Computed values

RPBE ΔSCF on r2SCAN+rVV10 geometries predicts that a surface Mo atom (bonded to 10 Mo, and to C and O of the adsorbate; 0.1 Å above the adsorbate-free surface's top heavy atom; one of 3 alike) beside the adsorbed product of the step Co(C5H5)(CO)* → Co(C5H5)* + CO* (earlier: CoCp(CO)2 dissociates at its bond to CO) on bare Mo(110) (coverage 0.89 per nm²) (remark: its lab check passed, but had no case like this; the product may have lower forms) has a Mo 3d5/2 core-level binding energy (CLBE, Fermi-level reference, aligned to one measured peak) of 227.79 eV and a binding energy offset of the molybdenum 3d5/2 photoemission peak from the substrate's own peak of -0.10 eV.